We ran ωB97X-D3(BJ) on the gas-phase silylation Pt(CH3)2(cod) + SiH4 → Pt(SiH3)(CH3)(cod) + CH4 (cod: 1,5-cyclooctadiene) and found that its Pt-Si distance (new bond in the first product) is 2.31 Å, its Pt-Si Mayer bond order (new bond in the first product) is 0.96, its Hirshfeld charge on the Pt in the first product is 0.25 e, its H-C distance (new bond in the second product) is 1.10 Å and its H-C Mayer bond order (new bond in the second product) is 1.00.